Computed values

r2SCAN+rVV10 predicts that the AcBbA BcCaB to AcBbA CaAbC sliding transition in a bilayer of α-In2Se3-type Ga2Te3 with the fourfold sides facing (stacking listed bottom to top, anions in uppercase) (remark: not checked against measurements) has a magnitude of the electrostatic potential step across a lone α-In2Se3-type Ga2Te3 layer on this lattice of 0.88 V.